{"formula": "gas-phase ion-pair formation e⁻ + SiHMe(OEt) → SiH(OEt)⁺ + CH3⁻ + e⁻", "xc": "ωB97M-V//ωB97X-D3(BJ)", "remark": "not checked against measurements", "thermochemical threshold Eth(0 K) [eV]": 10.38}
{"formula": "Fe_Ga + H near the interface of amorphous Al2O3 on amorphous InGaZnO4", "case": "depth in a-InGaZnO4 = 2.3 Å, relative to interface 1", "xc": "HISS", "remark": "one site in one model; not checked against measurements", "dissociation energy for release of a free H atom, defect charge q = +2 in both initial and final states [eV]": 5.92, "dissociation energy for release of a free H atom, defect charge q = +1 in both initial and final states [eV]": 5.28, "dissociation energy for release of a free H atom, defect charge q = 0 in both initial and final states [eV]": 3.39, "energy required to remove the H atom to a free atom, with the Fermi level at the VBM of amorphous InGaZnO4 [eV]": 5.92, "E_bind of H (isolated-atom reference, positive = stable against loss of the atom), EF at mid-gap of amorphous InGaZnO4 [eV]": 4.86, "binding energy Eb referenced to an isolated H atom, positive for a bound state, for the Fermi level at the conduction band minimum of amorphous InGaZnO4 [eV]": 3.39}
{"formula": "gas-phase dissociative ionization e⁻ + isoprene → CH3CCH2 + C2H3⁺ + 2 e⁻", "case": "parent molecule: 2-methyl-1,3-butadiene", "xc": "ωB97M-V//ωB97X-D3(BJ)", "thermochemical threshold Eth(0 K) [eV]": 13.23}
{"formula": "gallium dangling bond back-bonded to three nitrogen atoms near the interface of Si3N4 on polar GaN faces", "case": "0.6 Å into the GaN from interface 1, the Ga face, (0001), of GaN against Si3N4, total charge 0, reaction: Ga-H → bare Ga + H on a nearby anion", "xc": "HISS + transition-state theory with a kT/h prefactor", "remark": "one path at one site in one model; not checked against measurements", "log10(k_forward [s⁻¹]), ZPE included, at 125 °C": -11.1, "log10(k_forward [s⁻¹]), ZPE included, at 400 °C": -1.1, "log10(k_rev/s⁻¹) with zero-point energy correction at 125 °C": 9.6, "log10(k_rev/s⁻¹) with zero-point energy correction at 400 °C": 11.2}
{"formula": "polar orthorhombic (Pca21) HfO2 with Ta on 6.25% of the cation sites and N on 3.12% of the anion sites", "case": "stress-free, one quasi-random Hf30Ta2O62N2 cell, uniform polarization reversal through the tetragonal structure", "xc": "r2SCAN+rVV10", "remark": "the tetragonal structure is distorted", "V/N_cation at the transition state [Å3]": 33.30, "calculated bandgap energy (at the transition state) [eV]": 4.29}
{"formula": "interstitial O near the interface of SiO2 on Si3N4", "case": "1.9 Å into the amorphous SiO2 from interface 1, bonded to 2 Si at charge +2, bonded to 2 Si at charge -2, Fermi level at the VBM of amorphous Si3N4, against O2 molecules", "xc": "HSE06", "remark": "one site in one model; not checked against measurements", "defect formation energy E_f for q = -1 [eV]": 2.61}
{"formula": "gas-phase dissociative ionization e⁻ + SiMe2(OH)2 → SiMe(OH)2⁺ + CH3 + 2 e⁻", "xc": "r2SCAN-D4//ωB97X-D3(BJ)", "remark": "not checked against measurements", "thermochemical threshold Eth(0 K) [eV]": 10.16}
{"formula": "oxygen vacancy in TiN(001)/a-SiO2/TiN(001) stack with 1.7 extra O atoms per nm²", "case": "site coordinated to 1 Si and 1 Ti, 1.9 Å from the electrode's surface plane at interface 2, 8.6×10¹³ cm⁻²", "xc": "LAK", "remark": "one site in one model", "defect-to-electrode electron transfer (Bader charge analysis)": 0.14}
{"formula": "one Sb dopant at a first-layer Cu lattice site of the Cu(111) slab", "xc": "r2SCAN+rVV10 on rescaled rev-vdW-DF2 geometries", "remark": "the same calculation in rev-vdW-DF2 missed its lab check on pure metals", "reaction energy of Sb-for-Cu substitution by SbH3 gas, with 3/2 H2(g) and solid Cu as by-products [eV]": -2.57, "energy of segregation from the corresponding site 4.1 Å deep to this site (negative if favorable) [eV]": -1.98}
{"formula": "distorted cubic TaN(100) without adsorbates", "case": "surface Ta atom (bonded to 5 N, and to Cl of the adsorbate; 0.6 Å below the adsorbate-free surface's top heavy atom; one of 2 alike) beside reacted SiH2Cl2 (split into ClH2Si (on Ta) and Cl (on Ta)), at a coverage of 0.65/nm²", "xc": "r2SCAN+rVV10", "remark": "the thin slab distorts; the surface is metastable, as it has a lower form; other products may be lower", "smallest bond length d(Ta–N) [Å]": 2.20, "longest Ta–N bond length [Å]": 2.30, "Ta–Cl bond length to the adsorbate [Å]": 2.60}
{"formula": "uncovered (111) face of iridium", "case": "C atom (bonded to O and 2 C, and to Ir of the surface; C-O 1.39 Å, C-C 1.49 to 1.53 Å, C-surface Ir 2.15 Å) of intact adsorbed hexafluoroacetylacetone (enol), at a coverage of 0.98/nm²", "xc": "RPBE ΔSCF on r2SCAN+rVV10 geometries", "remark": "not checked against measurements", "core-level C 1s binding-energy shift (relative to C bonded to O and 2 C in gaseous Hhfac, 1.23, 1.43 and 1.54 Å from its heavy neighbours, after adding the adsorbate-free surface's work function) [eV]": -3.37}
{"formula": "Mo2N", "sg": "#141", "case": "vacancies created by randomly removing N atoms, N-site fraction 36%, overall site fraction 12.0/100", "xc": "PBEsol", "remark": "the perfect host distorts too; even the perfect host changes shape in PBEsol, so it may not keep this structure; a cell changed shape, which a film might not allow", "RMS atomic displacement from lattice sites [Å]": 0.11, "largest principal strain against the perfect crystal at equal volume (in any cell, uncertain by up to 2 points) [%]": 3.5}
{"formula": "clean (001) surface of C54-type TiSi2", "case": "reaction [C2H3O2]* + Hf(NMe2)4 → NMe2* + [C2H3O2]Hf(NMe2)3* (Hf(NMe2)4 = tetrakis(dimethylamido)hafnium) at a full inhibitor layer of acetic acid (bound by AcOH → C2H3O2* + H*; 3.2 per nm²), A = 1.57 nm² per cell", "xc": "rev-vdW-DF2//r2SCAN+rVV10", "remark": "not checked against measurements; the slab has a lower form", "reaction energy from the separated reactants to the adsorbed products [eV]": -0.15}
{"formula": "clean (0001) facet of Ru", "case": "full inhibitor layer of pivalic acid (bound by tBuCOOH → C5H9O2* + ½ H2), supercell area 1.57 nm², surface density 3.8 molecules per nm²", "xc": "r2SCAN+rVV10", "electronic work function (eWF) [eV]": 3.74}
{"formula": "NH2 adsorbed on a free monolayer of MoS2", "case": "coverage 0.72 per nm², intact", "xc": "ωB97M-V//r2SCAN+rVV10", "remark": "not checked against measurements", "adsorption energy (negative if bound) [eV]": -0.17}
{"formula": "gaseous Ru(C6H6)2", "case": "name: bis(benzene)ruthenium", "xc": "ωB97M-V//ωB97X-D3(BJ)", "cation relaxation energy (E_relaxed − E_neutral geometry) [eV]": -1.08}